crystal; system; theory; remark; Si–B(leaving group) Wiberg bond index; charge of the central Si in Knizia's intrinsic atomic orbital scheme [e]; IAO-derived partial atomic charge on the B being displaced [e]
the first transition state in the aqueous cleavage of the Si-B bond of Si(OH)3-BH3⁻ (a cluster model of boron-doped silicon) by F⁻; "3 further explicit waters, etchant at 1 mol/L, dissociative path; at this point: H transfer"; ωB97M-V/SMD//B3LYP-D4; continuum solvation is poor at so high a charge; 0.84; 1.62; -0.69